The (001) face of ZrP2 (zirconium diphosphide) (space group Pnma) was studied in r2SCAN, where its surface formation energy equals 1.4 J/m². Within r2SCAN, Fe8B2Sb (space group P422) is found to have a ΔE_f of 0.0 eV per atom. BaCaCoN2 (space group C2/m) was studied in HSE06, where its computed VBM–CBM gap equals 1.6 eV. Within HSE06, GaCrRh2O6 (space group C2/c) is found to have a largest atomic magnetic moment of 2.44 Bohr magnetons, a net magnetization of 0.00 T and an energy gain of the FM state over the most stable alternative spin configuration of -29 meV per magnetic atom. HfPd4PtPb2 (space group I4/mmm) was studied in r2SCAN, where its magnetic moment per atom equals 0.0 μ_B/atom. MgCd3S4 (space group P-43m) was studied in r2SCAN+rVV10, where its computed minimum vertical gap between the valence and conduction bands equals 2.09 eV. Within r2SCAN, YScIr2 (space group Fm-3m) is found to have an atomic volume of 18 Å3/atom. NaTl23Cu7MoBr48 (space group P-1) was studied in r2SCAN+U+rVV10, where its atomic volume equals 30 Å3/atom. Within HSE06, SnO(SO4) (space group Pnma) is found to have a ΔE_f of -1.4 eV per atom. B2TeO6 (space group P2_1/c) was studied in r2SCAN+D4, where its bulk modulus equals 59 GPa. Within r2SCAN, TaWPt2 (space group P4/mmm) is found to have a ΔE_f of -0.5 eV per atom. TlGd4Al3Nb2O16 (space group P2_1/c) was studied in r2SCAN+rVV10 (remark: the magnetic order is undecided), where its largest atomic magnetic moment equals 6.86 Bohr magnetons, its net magnetization equals 0.00 T and its energy gain of the FM state over the most stable alternative spin configuration equals -2 meV per magnetic atom.